First-principles data

Task: estimate the GGA-PBE result for Gd₃InN in Pm3̄m.
Answer: maximum spin magnetic moment on a single atom 6.849 Bohr magnetons

Q: What does r2SCAN+D3(BJ) give for a 2D form of HfZr₂SnS₈ in Cm (2-layer)?
A: The ionization potential is 6.84 eV.

Task: estimate the GGA-PBE result for Mg_Cd in Li₄PdCdIn₂ in R3m (substituted fraction x = 1/4).
Answer: electronic density of states near the Fermi level (within about 0.4 eV) 0.345 states/eV per atom

Task: estimate the PBEsol+U result for CsRbMnHgF₆ in F4̄3m.
Answer: total magnetic moment per atom 0.50 μ_B/atom

Task: estimate the PET-MAD-S 1.6 (machine-learned potential) result for the HfGa2-type TiAl₂ (001) surface (17.9 Å thin film).
Answer: E_surf 1.68 J/m^2

Q: What does rev-vdW-DF2 give for neutral Va_Nb in NbWTe₄ in P6̄m2 (supercell size: 24 atoms)?
A: The mean outward relaxation of the nearest neighbours around the defect is 0.004 angstrom and the maximum host-atom displacement Δr_max is 0.060 angstrom.

Q: What does GLLB-SC give for Cd_Ca in cubic perovskite caesium calcium chloride (substituted fraction x = 1/7)?
A: The theoretical largest gap near EF is 8.058 eV and the theoretical ε(lowest unoccupied) − ε(highest occupied) is 8.058 eV.

Q: What does GGA-PBEsol give for Hg_Al (next to 6 Al and 8 Ru) in Ru₂Al₃ in I4/mmm (substituted fraction x = 1/15)?
A: The electronic density of states near the Fermi level (within about 0.4 eV) is 0.319 states/eV per atom.

Q: What does GGA-PBE give for neutral Va_O (next to 2 Al) in CaLaAlO₄ in I4mm (supercell size: 35 atoms)?
A: The mean outward relaxation of the nearest neighbours around the defect is -0.038 angstrom and the maximum host-atom displacement Δr_max is 0.065 angstrom.

Q: What does GGA-PBE give for HfZrTi₂O₈ in I4̄?
A: The average volume per atom is 10.9 A^3/atom.

Task: estimate the GGA-PBEsol result for SrCa₃Pd₄In₂ in P1.
Answer: theoretical band gap Eg 0.00 eV

Q: What does LDA give for ordered Zr₀.₂₅Ti₁.₇₅N in Amm2?
A: The electronic density of states near the Fermi level (within about 0.4 eV) is 0.542 states/eV per atom.